Computed values

Crystal & Space group & System & Functional & Remark & Result \\
\hline
low quartz (silicon(IV) oxide) & - & $\mathrm{Sn_{Si}}$–$\mathrm{H_{i}}$ complex, minimum-energy configuration at every charge state & r2SCAN & depends on the cell's size; not checked against measurements & minimum eigenvalue of the elastic dipole tensor P(q = -1), electron chemical potential at the VBM (positive for a defect that expands the host) 5.4 eV; intermediate principal double-force moment of the defect (elastic dipole, positive = expansive), charge -1, Fermi level at the top of the valence band 9.0 eV; elastic dipole tensor, max. principal value (q = -1, E$_F$ at VBM, > 0 for expansion) 18.0 eV \\
zinc-blende gallium monoarsenide & F$\bar{4}$3m, #216 & $\mathrm{Mo_{i}}$, minimum-energy configuration at every charge state & HSE06 & - & minimum eigenvalue of the elastic dipole tensor P(q = +2), electron chemical potential at the VBM (positive for a defect that expands the host) 4.6 eV; intermediate principal double-force moment of the defect (elastic dipole, positive = expansive), charge +2, Fermi level at the top of the valence band 6.1 eV; elastic dipole tensor, max. principal value (q = +2, E$_F$ at VBM, > 0 for expansion) 6.1 eV \\
hafnium(IV) oxide & Pca2$_1$, #29 & $\mathrm{Sr_{Hf}}$–$\mathrm{Sr_{Hf}}$ complex, minimum-energy configuration at every charge state & r2SCAN & the supercell may bias an open shell's anisotropy; not checked against measurements & minimum principal component of the elastic dipole tensor for q = 0 (positive = expansive) 29.7 eV; second-largest principal component of the elastic dipole tensor for charge state 0 (positive if the defect expands the lattice) 39.9 eV; largest principal value of the elastic dipole tensor in charge state 0 (positive for lattice expansion) 46.0 eV \\
wurtzite gallium mononitride & P6$_3$mc, #186 & $\mathrm{O_{N}}$–$\mathrm{Sn_{Ga}}$ complex, minimum-energy configuration at every charge state & DD-r2SCAN & not checked against measurements & minimum principal component of the elastic dipole tensor for q = 0 (positive = expansive) 9.7 eV; second-largest principal component of the elastic dipole tensor for charge state 0 (positive if the defect expands the lattice) 9.9 eV; largest principal value of the elastic dipole tensor in charge state 0 (positive for lattice expansion) 18.4 eV \\
beta-trisilicon tetranitride & - & $\mathrm{C_{N}}$–$\mathrm{Ge_{Si}}$ complex, minimum-energy configuration at every charge state & DD-r2SCAN & not checked against measurements & minimum eigenvalue of the elastic dipole tensor P(q = -1), electron chemical potential at the VBM (positive for a defect that expands the host) 6.6 eV; intermediate principal double-force moment of the defect (elastic dipole, positive = expansive), charge -1, Fermi level at the top of the valence band 15.2 eV; elastic dipole tensor, max. principal value (q = -1, E$_F$ at VBM, > 0 for expansion) 16.3 eV \\
alpha-Al2O3 & R-3c & La on Al's site next to a vacancy of O, in its lowest form at each charge & HSE06 & the supercell may bias an open shell's anisotropy; not checked against measurements & minimum eigenvalue of the elastic dipole tensor P(q = +1), electron chemical potential at the VBM (positive for a defect that expands the host) 19.9 eV; intermediate principal double-force moment of the defect (elastic dipole, positive = expansive), charge +1, Fermi level at the top of the valence band 20.9 eV; elastic dipole tensor, max. principal value (q = +1, E$_F$ at VBM, > 0 for expansion) 26.4 eV \\
4H-carborundum & P6$_3$mc, #186 & $\mathrm{Al_{Si}}$–$\mathrm{Si_{C}}$ complex, minimum-energy configuration at every charge state & r2SCAN & the pair may not be bound; not checked against measurements & minimum eigenvalue of the elastic dipole tensor P(q = -1), electron chemical potential at the VBM (positive for a defect that expands the host) 26.5 eV; intermediate principal double-force moment of the defect (elastic dipole, positive = expansive), charge -1, Fermi level at the top of the valence band 26.6 eV; elastic dipole tensor, max. principal value (q = -1, E$_F$ at VBM, > 0 for expansion) 26.6 eV \\
wurtzite ZnO & P63mc & Cu on Zn's site next to N on O's site, in its lowest form at each charge & r2SCAN & not checked against measurements & minimum eigenvalue of the elastic dipole tensor P(q = +2), electron chemical potential at the VBM (positive for a defect that expands the host) 10.6 eV; intermediate principal double-force moment of the defect (elastic dipole, positive = expansive), charge +2, Fermi level at the top of the valence band 18.6 eV; elastic dipole tensor, max. principal value (q = +2, E$_F$ at VBM, > 0 for expansion) 21.3 eV \\
metallic silver & Fm$\bar{3}$m, #225 & $\mathrm{Zn_{Ag}}$–$\mathrm{Va_{Ag}}$ complex, lowest-energy state along the hop path & r2SCAN & a rival form or path lies close; the same calculation in PBEsol missed its lab check & lowest eigenvalue of the elastic dipole tensor (positive for lattice expansion) -6.0 eV; intermediate eigenvalue of the elastic dipole tensor (positive for lattice expansion) -5.6 eV; largest principal value of the elastic dipole tensor (positive for lattice expansion) -5.6 eV \\
rhombohedral perovskite lanthanum aluminium oxide & - & $\mathrm{Ru_{i}}$, lowest-energy state along the hop path & PBEsol & rough, as the host's stress is far from linear; a rival form or path lies close; the supercell may bias an open shell's anisotropy; depends on the cell's size; not checked against measurements & minimum eigenvalue of the elastic dipole tensor P(q = +1), electron chemical potential at the VBM (positive for a defect that expands the host) 17.8 eV; intermediate principal double-force moment of the defect (elastic dipole, positive = expansive), charge +1, Fermi level at the top of the valence band 23.4 eV; elastic dipole tensor, max. principal value (q = +1, E$_F$ at VBM, > 0 for expansion) 32.5 eV \\
zinc-blende gallium monophosphide & F$\bar{4}$3m, #216 & $\mathrm{Sn_{Ga}}$–$\mathrm{Va_{Ga}}$ complex, lowest-energy state along the hop path & HSE06 & a rival form or path lies close; not checked against measurements & minimum eigenvalue of the elastic dipole tensor P(q = -2), electron chemical potential at the VBM (positive for a defect that expands the host) -3.2 eV; intermediate principal double-force moment of the defect (elastic dipole, positive = expansive), charge -2, Fermi level at the top of the valence band -2.3 eV; elastic dipole tensor, max. principal value (q = -2, E$_F$ at VBM, > 0 for expansion) -1.8 eV \\
alpha-quartz GeO2 & P3121 & interstitial Fe, in the lowest form on its migration path & r2SCAN & a rival form or path lies close; the supercell may bias an open shell's anisotropy; not checked against measurements & minimum eigenvalue of the elastic dipole tensor P(q = +2), electron chemical potential at the VBM (positive for a defect that expands the host) -1.8 eV; intermediate principal double-force moment of the defect (elastic dipole, positive = expansive), charge +2, Fermi level at the top of the valence band 2.2 eV; elastic dipole tensor, max. principal value (q = +2, E$_F$ at VBM, > 0 for expansion) 3.0 eV \\
A-type lanthanum sesquioxide & - & $\mathrm{Si_{La}}$–$\mathrm{Zr_{La}}$ complex, minimum-energy configuration at every charge state & r2SCAN & not checked against measurements & minimum eigenvalue of the elastic dipole tensor P(q = +2), electron chemical potential at the VBM (positive for a defect that expands the host) -23.2 eV; intermediate principal double-force moment of the defect (elastic dipole, positive = expansive), charge +2, Fermi level at the top of the valence band -19.5 eV; elastic dipole tensor, max. principal value (q = +2, E$_F$ at VBM, > 0 for expansion) 4.3 eV \\
hafnon (hafnium(IV) silicate) & - & $\mathrm{S_{i}}$, lowest-energy state along the hop path & r2SCAN & not checked against measurements & minimum eigenvalue of the elastic dipole tensor P(q = +2), electron chemical potential at the VBM (positive for a defect that expands the host) 3.9 eV; intermediate principal double-force moment of the defect (elastic dipole, positive = expansive), charge +2, Fermi level at the top of the valence band 18.5 eV; elastic dipole tensor, max. principal value (q = +2, E$_F$ at VBM, > 0 for expansion) 31.5 eV \\
bixbyite yttrium sesquioxide & - & $\mathrm{Ca_{Y}}$–$\mathrm{N_{O}}$ complex, minimum-energy configuration at every charge state & DD-r2SCAN & the supercell may bias an open shell's anisotropy; not checked against measurements & minimum eigenvalue of the elastic dipole tensor P(q = +2), electron chemical potential at the VBM (positive for a defect that expands the host) 3.1 eV; intermediate principal double-force moment of the defect (elastic dipole, positive = expansive), charge +2, Fermi level at the top of the valence band 9.6 eV; elastic dipole tensor, max. principal value (q = +2, E$_F$ at VBM, > 0 for expansion) 11.8 eV \\
bixbyite scandium sesquioxide & - & $\mathrm{F_{O}}$–$\mathrm{N_{O}}$ complex, minimum-energy configuration at every charge state & DD-r2SCAN & not checked against measurements & minimum principal component of the elastic dipole tensor for q = 0 (positive = expansive) 2.8 eV; second-largest principal component of the elastic dipole tensor for charge state 0 (positive if the defect expands the lattice) 3.7 eV; largest principal value of the elastic dipole tensor in charge state 0 (positive for lattice expansion) 5.5 eV \\
ZB indium monophosphide & - & $\mathrm{Nb_{In}}$, minimum-energy configuration at every charge state & DD-r2SCAN & - & minimum eigenvalue of the elastic dipole tensor P(q = +1), electron chemical potential at the VBM (positive for a defect that expands the host) -1.3 eV; intermediate principal double-force moment of the defect (elastic dipole, positive = expansive), charge +1, Fermi level at the top of the valence band -1.3 eV; elastic dipole tensor, max. principal value (q = +1, E$_F$ at VBM, > 0 for expansion) -0.4 eV \\
β-gallium sesquioxide & C2/m, #12 & $\mathrm{Ca_{Ga}}$–$\mathrm{Ge_{Ga}}$ complex, minimum-energy configuration at every charge state & r2SCAN & not checked against measurements & minimum principal component of the elastic dipole tensor for q = 0 (positive = expansive) 10.2 eV; second-largest principal component of the elastic dipole tensor for charge state 0 (positive if the defect expands the lattice) 12.5 eV; largest principal value of the elastic dipole tensor in charge state 0 (positive for lattice expansion) 15.4 eV \\
diamond cubic Si & Fd-3m & Au on Si's site next to S on Si's site, in its lowest form at each charge & HSE06 & - & minimum principal component of the elastic dipole tensor for q = 0 (positive = expansive) -4.0 eV; second-largest principal component of the elastic dipole tensor for charge state 0 (positive if the defect expands the lattice) 4.2 eV; largest principal value of the elastic dipole tensor in charge state 0 (positive for lattice expansion) 4.8 eV \\
wurtzite AlN & P63mc & Ca on Al's site next to Mg on Al's site, in its lowest form at each charge & DD-r2SCAN & not checked against measurements & minimum eigenvalue of the elastic dipole tensor P(q = -1), electron chemical potential at the VBM (positive for a defect that expands the host) 11.4 eV; intermediate principal double-force moment of the defect (elastic dipole, positive = expansive), charge -1, Fermi level at the top of the valence band 30.0 eV; elastic dipole tensor, max. principal value (q = -1, E$_F$ at VBM, > 0 for expansion) 30.2 eV \\
c-boron nitride & - & $\mathrm{O_{N}}$–$\mathrm{Va_{N}}$ complex, lowest-energy state along the hop path & PBEsol & the pair may not be bound; a rival form or path lies close; not checked against measurements & minimum eigenvalue of the elastic dipole tensor P(q = +2), electron chemical potential at the VBM (positive for a defect that expands the host) -0.7 eV; intermediate principal double-force moment of the defect (elastic dipole, positive = expansive), charge +2, Fermi level at the top of the valence band -0.2 eV; elastic dipole tensor, max. principal value (q = +2, E$_F$ at VBM, > 0 for expansion) 0.7 eV \\
diamond-cubic germanium & Fd$\bar{3}$m, #227 & $\mathrm{C_{Ge}}$–$\mathrm{S_{Ge}}$ complex, minimum-energy configuration at every charge state & r2SCAN & - & minimum principal component of the elastic dipole tensor for q = 0 (positive = expansive) -13.4 eV; second-largest principal component of the elastic dipole tensor for charge state 0 (positive if the defect expands the lattice) -13.4 eV; largest principal value of the elastic dipole tensor in charge state 0 (positive for lattice expansion) 4.6 eV \\
carbon & Fd$\bar{3}$m, #227 & $\mathrm{B_{C}}$–$\mathrm{Be_{C}}$ complex, minimum-energy configuration at every charge state & r2SCAN & - & minimum principal component of the elastic dipole tensor for q = 0 (positive = expansive) 7.3 eV; second-largest principal component of the elastic dipole tensor for charge state 0 (positive if the defect expands the lattice) 18.2 eV; largest principal value of the elastic dipole tensor in charge state 0 (positive for lattice expansion) 25.7 eV \\
theta-tantalum(III) nitride & - & $\mathrm{Mo_{Ta}}$–$\mathrm{Va_{Ta}}$ complex, lowest-energy state along the hop path & r2SCAN & a rival form or path lies close; not checked against measurements & lowest eigenvalue of the elastic dipole tensor (positive for lattice expansion) -24.0 eV; intermediate eigenvalue of the elastic dipole tensor (positive for lattice expansion) -7.2 eV; largest principal value of the elastic dipole tensor (positive for lattice expansion) -6.4 eV \\